Computed values

HfSSe (space group P3m1), P_Se defect (site 1 of 3), 1 in 12; PBE0; calculated maximum bandgap in the neighbourhood of the Fermi energy 0.642 eV; calculated ε(lowest unoccupied) − ε(highest occupied) 0.000 eV
Ga2NbScSb2(010) surface (space group Amm2), 7.9 Å film; PBEsol (remark: doubtful); mean density of states in a window of roughly ±0.2 eV centred on EF 0.706 states/eV per atom
In3GaPAs3 (space group Pmm2), neutral In vacancy (next to 4 As), 32-atom cell; PBEsol; mean radial displacement of the defect's first coordination shell (positive outward) -0.439 Å; largest displacement magnitude among host-lattice atoms 0.526 Å
Mn3Co3Fe2 (space group Pmmm); PBE (remark: doubtful); a-axis length 3.500 Å; lattice parameter b 3.506 Å; c 7.052 Å; ρ 8.698 g/cm^3; nearest-neighbor distance averaged over all atoms 2.474 Å; average distance between Mn and its 12 nearest neighbours 2.484 Å
BiGaNi2 (space group Pmc21); SevenNet-l3i5 (machine-learned potential); arithmetic mean of the Voigt and Reuss shear moduli 23.17 GPa; E_Hill 63.81 GPa
MgCdZnCuO4 (space group Pm); PBEsol; mean density of states in a window of roughly ±0.4 eV centred on EF 0.346 states/eV per atom; spin polarisation near the Fermi level -61.28 %; highest spin magnetic moment among all atomic sites 0.567 Bohr magnetons; E_mix (ref. MgCdZn2O4 and MgCdCu2O4, both Pm) 17.59 meV/atom
In6Te3Se2S (space group Cm); PBE+D3(BJ); me* 0.16 m_e
Mg3Al3In2ScO12 (space group Cm); LDA (remark: doubtful: it includes the strain energy of another functional's geometry); E_mix (ref. InAlMgO4 and ScAlMgO4, both R3m) 13.41 meV/atom